DFT results

Q: What does PBEsol give for ordered Ag5AuIn1.5Ga0.5 (space group No. 47) (remark: doubtful)?
A: The D(E) averaged from about 0.4 eV below to about 0.4 eV above EF is 0.347 states/eV per atom.

Q: What does LDA give for PtCoIr2 (space group No. 99) (up-up-down-down spin configuration)?
A: The D(E) averaged from about 0.4 eV below to about 0.4 eV above EF is 1.268 states/eV per atom and the maximum site-projected spin moment is 1.008 μ_B.

Task: estimate the optPBE-vdW result for Pt10SnTiP2 (space group No. 139).
Answer: D(E) averaged from about 0.4 eV below to about 0.4 eV above EF 0.576 states/eV per atom

Task: estimate the r2SCAN+D4 result for Sb3Ga3N5As (space group No. 156) (external pressure of 3 GPa).
Answer: D(E) averaged from about 0.4 eV below to about 0.4 eV above EF 0.214 states/eV per atom

Task: estimate the HSE06 result for Pt4Ni3Sn (space group I4/mmm) (spins alternating (100) planes).
Answer: D(E) averaged from about 0.4 eV below to about 0.4 eV above EF 0.389 states/eV per atom and maximum site-projected spin moment 1.307 μ_B

Q: What does LDA give for Al5Ga3N7As (space group No. 156)?
A: The D(E) averaged from about 0.4 eV below to about 0.4 eV above EF is 0.075 states/eV per atom.

Task: estimate the vdW-DF-cx result for ScMnGe (space group Pnma).
Answer: D(E) averaged from about 0.4 eV below to about 0.4 eV above EF 0.825 states/eV per atom and maximum site-projected spin moment 2.409 μ_B

Task: estimate the r2SCAN result for LaCu2O4 (space group I41/a).
Answer: D(E) averaged from about 0.4 eV below to about 0.4 eV above EF 0.220 states/eV per atom, electron spin polarization in an energy window around EF 77.47 % and maximum site-projected spin moment 0.322 μ_B

Task: estimate the LDA result for CuAg2SbSe4 (space group No. 25).
Answer: D(E) averaged from about 0.4 eV below to about 0.4 eV above EF 0.565 states/eV per atom

Q: What does r2SCAN+rVV10 give for Hf2ZrNi4Ge2Si2 (space group Immm)?
A: The D(E) averaged from about 0.4 eV below to about 0.4 eV above EF is 0.343 states/eV per atom.

Q: What does r2SCAN-L give for W5Mo7 (space group P2/m) (-1% biaxial strain in the (001) plane) (remark: doubtful)?
A: The D(E) averaged from about 0.4 eV below to about 0.4 eV above EF is 0.542 states/eV per atom.

Q: What does AM05 give for Al2ZnCu3 (space group No. 74) (-3.6% (001) biaxial strain)?
A: The D(E) averaged from about 0.4 eV below to about 0.4 eV above EF is 0.186 states/eV per atom.

Task: estimate the SCAN+rVV10 result for W2Re2S5Te3 (space group P3m1) (+1% biaxial strain in the (0001) plane).
Answer: D(E) averaged from about 0.4 eV below to about 0.4 eV above EF 0.349 states/eV per atom, strain-induced change in total energy 2.426 meV per atom and average of the two in-plane principal stresses (tension taken as positive) 2.024 GPa

Task: estimate the HSE12s+SOC result for Ti2HfSi3 (space group No. 5).
Answer: D(E) averaged from about 0.4 eV below to about 0.4 eV above EF 0.309 states/eV per atom

Q: What does r2SCAN give for InCo6Fe5 (space group No. 71) (-1.6% (001) biaxial strain)?
A: The D(E) averaged from about 0.4 eV below to about 0.4 eV above EF is 0.281 states/eV per atom, the electron spin polarization in an energy window around EF is 1.63 %, the maximum site-projected spin moment is 3.100 μ_B, the strain-induced change in total energy is 8.266 meV per atom and the average of the two in-plane principal stresses (tension taken as positive) is -7.063 GPa.

Task: estimate the r2SCAN+D3(BJ) result for Sn3TiS6Te2 (space group No. 156).
Answer: D(E) averaged from about 0.4 eV below to about 0.4 eV above EF 0.259 states/eV per atom